Simulation summary

PBEsol run on Cd₅MgSe₃Te₃ (space group P3m1), uniaxial [0001] strain of -1% finished: volume = 30.9 Å³/atom
LDA run on AlSe, two-dimensional crystal, using the GaSe cell parameters finished: hole mass (harmonic mean over directions) = 2.425 m_e
r²SCAN run on K₃SbCl₆ (space group Fm3̄m) finished: density = 2.190 g/cm³, mean distance to the nearest neighbour = 2.920 Å, lattice constant a = 11.11 Å, mean distance from the Sb site to its 6 nearest neighbours = 2.631 Å
GLLB-SC run on GeBiInTe₄, two-dimensional crystal, +1% in-plane biaxial strain finished: computed smallest direct gap = 1.197 eV
PBE run on Pb2SnTiO6 (space group Amm2) finished: computed smallest direct gap = 2.242 eV
PBE+D3(BJ) run on ordered Hf₀.₂Ti₀.₈Se₂ (space group P3̄m1), uniaxial [11̄00] strain of +0.75% finished: density of states within about 0.4 eV of the Fermi level = 0.296 states/eV per atom, energy relative to the unstrained cell = 0.335 meV/atom, uniaxial stress, positive in tension = 0.811 GPa
PBE+D3(BJ) run on Hf₂Sn₂S₇Se (space group P3m1) finished: volume = 22.4 Å³/atom
PBE run on InGa3As2Sb2 (space group Amm2), +4.5% biaxial strain in the (010) plane finished: energy relative to the unstrained cell = 32.20 meV/atom, mean in-plane stress, positive in tension = 3.851 GPa
r²SCAN run on LaBa₂SbO₆ (space group R3̄), (0001)-plane biaxial strain: +2%, cell clamped out of plane finished: computed band gap = 4.54 eV
PET-OMat-S (machine-learned potential) run on ordered Hf₀.₂₅Ti₀.₇₅Si₂ (space group Amm2), (100)-plane biaxial strain: -1% finished: energy relative to the unstrained cell = 2.136 meV/atom, mean in-plane stress, positive in tension = -2.312 GPa
PBEsol run on ZrCe₂O₆ (space group P3̄m1) (remark: doubtful) finished: hole mass (harmonic mean over directions) = 2.171 m_e
PBE run on HgLa₄ZnSe₈ (space group I4̄), (001)-plane biaxial strain: -2% finished: lattice constant a = 9.792 Å, lattice constant c = 9.279 Å, density = 5.425 g/cm³, mean distance to the nearest neighbour = 2.722 Å, shortest distance from Hg to its first shell of neighbours = 2.730 Å, longest distance from Hg to its first shell of neighbours = 2.730 Å
PET-OMat-S (machine-learned potential) run on GaAl₂P₂As (space group P3m1) finished: energy of formation = -0.52 eV/atom
HSE06 run on Ba₃Ge₂ (space group P4₃2₁2) finished: computed smallest direct gap = 0.922 eV
PBEsol run on GeTe, two-dimensional crystal, +1.5% in-plane biaxial strain finished: mean electron mass = 0.09 m_e
MACE-MPA-0 (machine-learned potential) run on CrTi2HfN4 (space group Pmmm), -2% biaxial strain in the (001) plane finished: energy relative to the unstrained cell = 10.09 meV/atom, mean in-plane stress, positive in tension = -8.509 GPa
PBEsol run on B1 LaSb, (001)-plane biaxial strain: +2% finished: energy relative to the unstrained cell = 11.53 meV/atom, mean in-plane stress, positive in tension = 2.749 GPa
r²SCAN run on ZnSnMgO₃ (space group P3m1) finished: energy of formation = -1.79 eV/atom
WC run on CrWB₈ (space group C2/m), (010)-plane biaxial strain: +0.8% finished: density of states within about 0.2 eV of the Fermi level = 0.108 states/eV per atom
RPBE run on ordered Si₀.₅Ge₀.₅O₂ (space group Pmn2₁) finished: hole mass (harmonic mean over directions) = 1.349 m_e
PBE run on GaMo₄CP₂ (space group P3̄m1) finished: volume = 14.2 Å³/atom
PBE run on Rh₂LuAs₂ (space group P4/nmm) finished: density = 9.973 g/cm³, mean distance to the nearest neighbour = 2.571 Å, lattice constant a = 4.054 Å, lattice constant c = 10.75 Å, mean distance from the Lu site to its 16 nearest neighbours = 3.238 Å
LDA run on AlNi₂W (space group Fm3̄m) (remark: without LO-TO splitting) finished: top optical phonon = 316 cm-1
MACE-MPA-0 (machine-learned potential) run on ZrHfCd₂O₆ (space group R3) finished: volume = 13.7 Å³/atom